Within PBEsol, a neutral Pd vacancy defect in IrPd₂Te₆ (space group P3̄1m) (27 atoms per supercell, pure elements as reference) is found to have a formation enthalpy of 1.5 eV.